Computed values

crystal  method  interfacial distance [Å]
Cu(111) on CdF2(110) (fluorite structure)  r²SCAN+rVV10  2.27
Ag(001) on HfSiO4(100) (zircon structure)  r²SCAN+rVV10  2.11
Ag(001) on top of LaInO₃(100)  r²SCAN+rVV10  1.99
Pt(111) on SnO2-ended BaSnO3(001) (cubic perovskite structure)  r²SCAN+rVV10  2.15
Ru(0001) on top of NaF(110)  r²SCAN+rVV10  2.46
Cu(111) on HfO2(−111) (baddeleyite structure)  r²SCAN+rVV10  1.76
Pb(001) on HfO2(111) (baddeleyite structure)  r²SCAN+rVV10  2.67
Os(0001) on top of MgWO₄(010)  r²SCAN+rVV10  2.18
Bi(0001) on top of MgF₂(101)  r²SCAN+rVV10  2.95
Zn(0001) on top of ZnTiO₃(10−14)  r²SCAN+rVV10  1.98
Pb(111) on top of BaWO₄(001)  r²SCAN+rVV10  2.97
CuAu(101) on Cu2O(111) (cuprite structure)  r²SCAN+rVV10  1.91
Ir(001) on top of InTaO₄(010)  r²SCAN+rVV10  2.00
Mo(110) on top of Y₂O₃(110)  r²SCAN+rVV10  2.31
Co(0001) on top of SrO-terminated SrTiO₃(001)  r²SCAN+rVV10  2.46
Ir(111) on top of Zr-terminated SrZrO₃(101)  r²SCAN+rVV10  2.15